Ba2Lu2O5 (space group Ima2, #46) by GGA-PBEsol => G_Hill 46.66 GPa, Hill Young's modulus EH 120.7 GPa, VRH Poisson's ratio 0.294, longitudinal sound speed in the polycrystalline material 4.624 km/s, S-wave velocity of the polycrystalline material 2.500 km/s, Debye temperature from elastic wave velocities 320.5 K
AsSCl (space group P3m1, #156), with the lattice vectors of SbSCl by rev-vdW-DF2 => calculated E_gap 1.10 eV